First-principles data

- Sc2TeO6 [P321, no. 150]: DFT (r2SCAN) electronic permittivity 4.06, ionic permittivity 10.5, refractive index 2.02, birefringence 0.056, reflectance below the gap 0.113, electronic polarisability 12.9 Å³ per formula unit
- Sr5Se4S [I4/mmm]: r2SCAN and r2SCAN+rVV10 electronic permittivity 4.64, ionic permittivity 5.70, refractive index 2.15, birefringence 0.002, reflectance below the gap 0.134, electronic polarisability 38.9 Å³ per formula unit
- CaY2Ge4O12 [Cmme, no. 67]: DFT (r2SCAN) electronic permittivity 3.29, ionic permittivity 8.91, refractive index 1.81, birefringence 0.014, reflectance below the gap 0.084, electronic polarisability 26.3 Å³ per formula unit
- K4Fe2O5 [P2_1/c, no. 14]: hybrid DFT (HSE06) electronic permittivity 3.18, refractive index 1.78, birefringence 0.066, reflectance below the gap 0.079, electronic polarisability 18.5 Å³ per formula unit
- Sr3La(CN2)2F5 [Cm, no. 8]: DFT (r2SCAN) electronic permittivity 3.06, ionic permittivity 8.12, refractive index 1.75, birefringence 0.205, reflectance below the gap 0.074, electronic polarisability 20.9 Å³ per formula unit
- CsLiCl2 [C2/c, no. 15]: r2SCAN and r2SCAN+rVV10 electronic permittivity 2.48, ionic permittivity 3.11, refractive index 1.58, birefringence 0.018, reflectance below the gap 0.050, electronic polarisability 9.13 Å³ per formula unit
- Ca6AlN5 [P63/mcm]: DFT (r2SCAN) electronic permittivity 5.01, ionic permittivity 8.61, refractive index 2.24, birefringence 0.063, reflectance below the gap 0.146, electronic polarisability 28.3 Å³ per formula unit
- EuTiO3Cl [C2/m, no. 12]: hybrid DFT (HSE06) electronic permittivity 4.14, refractive index 2.04, birefringence 0.105, reflectance below the gap 0.116, electronic polarisability 11.3 Å³ per formula unit
- BaYInO4 [P21/c]: hybrid DFT (HSE06) electronic permittivity 3.87, refractive index 1.97, birefringence 0.021, reflectance below the gap 0.106, electronic polarisability 12.5 Å³ per formula unit
- vacancy-ordered double perovskite K2PdCl6 [Fm-3m, no. 225]: hybrid DFT (HSE06) electronic permittivity 3.39, refractive index 1.84, birefringence 0.000, reflectance below the gap 0.088, electronic polarisability 24.6 Å³ per formula unit
- MnCl2·2H2O [C2/m, no. 12]: hybrid DFT (HSE06) electronic permittivity 2.70, refractive index 1.64, birefringence 0.101, reflectance below the gap 0.059, electronic polarisability 9.82 Å³ per formula unit [experiment: refractive index = 1.664 (at 589 nm, greatest principal value)]
- 1T-ZrS2: r2SCAN and r2SCAN+rVV10 electronic permittivity 8.09, ionic permittivity 21.9, refractive index 2.84, birefringence 0.840, reflectance below the gap 0.230, electronic polarisability 11.5 Å³ per formula unit [experiment: electronic permittivity = 9.23 (CdI2 type, in the basal plane, 298 K, infrared reflectance), refractive index = 1.74 (at 589 nm, least principal value)]
- CrO2F2 [P21/c]: hybrid DFT (HSE06) electronic permittivity 2.85, refractive index 1.69, birefringence 0.070, reflectance below the gap 0.065, electronic polarisability 5.56 Å³ per formula unit
- kieserite (MgSO4·H2O): DFT (r2SCAN) electronic permittivity 2.38, ionic permittivity 3.42, refractive index 1.54, birefringence 0.074, reflectance below the gap 0.046, electronic polarisability 6.70 Å³ per formula unit [experiment: refractive index = 1.523 (monoclinic, single value listed), size of the birefringence = 0.064 (kieserite, at 589 nm)]
- double perovskite Ca3OsO6: PBEsol+U electronic permittivity 12.3, ionic permittivity 13.6, refractive index 3.51, birefringence 1.588, reflectance below the gap 0.309, electronic polarisability 23.7 Å³ per formula unit
- SrS2O7 [P-1, no. 2]: DFT (r2SCAN) electronic permittivity 2.01, ionic permittivity 2.58, refractive index 1.42, birefringence 0.023, reflectance below the gap 0.030, electronic polarisability 11.4 Å³ per formula unit